Computed values

crystal, system, functional, remark, net N growth per cycle (100 °C) [atoms/nm²], net Ta growth per cycle (100 °C) [atoms/nm²], net N growth per cycle (200 °C) [atoms/nm²], net Ta growth per cycle (200 °C) [atoms/nm²]
"thermal ALD of TaN on N-terminated ε-TaN(10-11) from TaI5, then NH3, then H2", "doses: 10 Pa for 2 s then 100 Pa for 10 s then 100 Pa for 10 s, with 5 s purges", a mean-field microkinetic model on RPBE//rev-vdW-DF2 (worse than guessing on published processes), "this model missed its lab check; the model lacks some of a nitride's states, so a lack of growth may be false; no growth of TaN; that may be false, as this functional puts deposition too far uphill", 0.00, 0.00, 0.00, 0.00